crystal; symmetry; system; theory; net Bader charge of titanium [e]; local magnetic moment on Ti [Bohr magnetons]; trace of the relaxation volume tensor [Å³]; closest Ti-Sc contact [Å]; closest Ti-Al contact [Å]
ScAl; Pm-3m; Ti on Al's site; r²SCAN; 0.16; 1.69; 5.6; 2.95; 3.28